{"formula": "surface reaction SiH2Cl2_ad → SiH2Cl_ad + Cl_ad on Si-precovered, Si-terminated C54-TiSi2(111) (8.8 Si_ad nm⁻²)", "case": "A = 1.36 nm²", "xc": "optB88-vdW//rev-vdW-DF2", "remark": "the same calculation in rev-vdW-DF2 missed its lab check on clean surfaces' barriers", "activation barrier from the adsorbed reactant [eV]": 0.89, "reverse activation barrier from the separately adsorbed products [eV]": 1.25, "energy of the transition state relative to the gas-phase reactant [eV]": 0.44}
{"formula": "MoOI_ads → MoO_ads + I_ads on silicon-terminated tetragonal MoSi2(112)", "xc": "RPBE//rev-vdW-DF2", "activation barrier from the adsorbed reactant [eV]": 0.43}
{"formula": "AlClI_ads → AlCl_ads + I_ads on aluminum-terminated Al3Ta(110)", "xc": "r²SCAN+rVV10//rev-vdW-DF2", "remark": "the same calculation in rev-vdW-DF2 missed its lab check", "activation barrier from the adsorbed reactant [eV]": 0.64}
{"formula": "Cu–I bond cleavage in adsorbed CuI, leaving Cu* and I*, on θ-CuAl2(001) with Al termination", "xc": "rev-vdW-DF2", "remark": "this method missed its lab check; the saddle has no imaginary mode on a rigid slab; the surface itself rearranges", "activation barrier from the adsorbed reactant [eV]": 0.31, "energy of the transition state relative to the gas-phase reactant [eV]": -2.88}
{"formula": "reaction Ti(N(CH3)2)2(NH2)* → Ti(N(CH3)2)2(NH)* + H* on N/Ti-terminated TiN(100)", "xc": "optB88-vdW//rev-vdW-DF2", "remark": "the same calculation in rev-vdW-DF2 missed its lab check", "activation barrier from the adsorbed reactant [eV]": 0.97}
{"formula": "H-transfer step from adsorbed CH2C(O)CC(C)O to the Mo(321) surface, CH2C(O)CC(C)O* → CHC(O)CC(C)O* + H*", "xc": "rev-vdW-DF2", "remark": "this method missed its lab check", "activation barrier from the adsorbed reactant [eV]": 0.39}
{"formula": "SiClCH3(a) → CH3(a) + SiCl(a) at the Si-terminated TaSi2(10-12) surface", "xc": "rev-vdW-DF2", "remark": "this method missed its lab check; a lower path, on which other bonds change too, may exist", "activation barrier from the adsorbed reactant [eV]": 1.30}
{"formula": "decomposition of chemisorbed or physisorbed CH3CHCH2 to surface-bound CH3CHCH and H on Co/Si-terminated CoSi(100)", "xc": "optB88-vdW//rev-vdW-DF2", "remark": "the same calculation in rev-vdW-DF2 missed its lab check", "activation barrier from the adsorbed reactant [eV]": 1.07, "energy of the transition state relative to the gas-phase reactant [eV]": -0.22}
{"formula": "the reaction Mo(N(CH3)2)N* → Mo(N(CH3)2)* + N* on Mo/N-terminated β-Mo2N(001)", "xc": "optB88-vdW//rev-vdW-DF2", "remark": "the same calculation in rev-vdW-DF2 missed its lab check", "activation barrier from the adsorbed reactant [eV]": 1.21}
{"formula": "reaction Ti(CH3CH(CH3)O)2* → Ti(CH3CH(CH3)O)* + CH3CH(CH3)O* on Al-terminated γ-TiAl(110)", "xc": "RPBE//rev-vdW-DF2", "remark": "may include the slab's own magnetism", "activation barrier from the adsorbed reactant [eV]": 1.17}
{"formula": "H-transfer step from adsorbed BHF to the Rh(211) surface, BHF* → BF* + H*", "xc": "rev-vdW-DF2", "remark": "this method missed its lab check; the saddle is mainly another motion than the bond's breaking", "activation barrier from the adsorbed reactant [eV]": 0.02}
{"formula": "reaction Sc(C2H5)Cp2* → Sc(C2H4)Cp2* + H* on Al/Sc-terminated Al3Sc(111)", "xc": "RPBE//rev-vdW-DF2", "activation barrier from the adsorbed reactant [eV]": 0.58}
{"formula": "reaction H2* → 2 H* on Sc/Si-terminated ScSi(010) (axes c < a < b)", "xc": "RPBE//rev-vdW-DF2", "remark": "the program warned about an electronic state", "activation barrier from the adsorbed reactant [eV]": 0.64, "energy of the transition state relative to the gas-phase reactant [eV]": 0.59}
{"formula": "C2H5_ads → CH3CH_ads + H_ads on silicon-terminated Mo5Si3(110)", "xc": "RPBE//rev-vdW-DF2", "remark": "the barrier may be too low, as DFT didn't follow the whole path", "activation barrier from the adsorbed reactant [eV]": 1.02}
{"formula": "decomposition of chemisorbed or physisorbed CH3C to surface-bound CH2C and H on Al/Ir-terminated IrAl(110)", "xc": "rev-vdW-DF2", "remark": "this method missed its lab check", "activation barrier from the adsorbed reactant [eV]": 0.82}
{"formula": "reaction Al(CH2CHCH2)(N(CH3)2)2* → Al(N(CH3)2)2* + CH2CHCH2* on Al/Rh-terminated RhAl(110)", "xc": "rev-vdW-DF2", "remark": "this method missed its lab check", "activation barrier from the adsorbed reactant [eV]": 0.72, "energy of the transition state relative to the gas-phase reactant [eV]": -2.49}
{"formula": "reaction Al(EtCp)* → Al* + (EtCp)* on Al-terminated RuAl(100)", "xc": "RPBE//rev-vdW-DF2", "remark": "DFT didn't follow the whole path", "activation barrier from the adsorbed reactant [eV]": 0.70, "energy of the transition state relative to the gas-phase reactant [eV]": 0.56}
{"formula": "H-transfer step from adsorbed CH3C(CH3)O to the Cu(111) surface, CH3C(CH3)O* → CH3C(CH2)O* + H*", "xc": "RPBE//rev-vdW-DF2", "remark": "the reactant is unbound in this method, so this means little", "activation barrier from the adsorbed reactant [eV]": 1.40}
{"formula": "reaction Co(CH3CH(CH2)CH3)Cl* → CoCl* + CH3CH(CH2)CH3* on Al/Co-terminated CoAl(110)", "xc": "rev-vdW-DF2", "remark": "this method missed its lab check; the program warned about an electronic state", "activation barrier from the adsorbed reactant [eV]": 0.24}
{"formula": "the reaction Si(CH3)2(N(CH3)2)* → N(CH3)2* + Si(CH3)2* on W(110)", "xc": "optB88-vdW//rev-vdW-DF2", "remark": "the same calculation in rev-vdW-DF2 missed its lab check", "activation barrier from the adsorbed reactant [eV]": 0.70}
{"formula": "the reaction CH3F* → CH3* + F* on Al-terminated Al3Ti(110)", "xc": "r²SCAN+rVV10//rev-vdW-DF2", "remark": "the same calculation in rev-vdW-DF2 missed its lab check; may include the slab's own magnetism", "activation barrier from the adsorbed reactant [eV]": 0.53, "energy of the transition state relative to the gas-phase reactant [eV]": 0.25}
{"formula": "loss of H from cyclo[C(C(C)(CH2))CH(O)CHC(C)CHCH]* to the surface, giving cyclo[C(C(C)(CH2))CH(O)CC(C)CHCH]* + H*, on Ru(0001)", "xc": "rev-vdW-DF2", "remark": "this method missed its lab check", "activation barrier from the adsorbed reactant [eV]": 1.45}
{"formula": "the reaction CH3NH* → CH3N* + H* on Si-terminated ZrSi2(021) (axes c < a < b)", "xc": "r²SCAN+rVV10//rev-vdW-DF2", "remark": "the same calculation in rev-vdW-DF2 missed its lab check", "activation barrier from the adsorbed reactant [eV]": 1.39}
{"formula": "CH3N(CH2)CHCHN(CH2)CH2* → CH3N(CH)CHCHN(CH2)CH2* + H* step on the Ni-terminated δ-Ni2Si(100) slab (axes b < a < c)", "xc": "rev-vdW-DF2", "remark": "this method missed its lab check", "activation barrier from the adsorbed reactant [eV]": 0.88}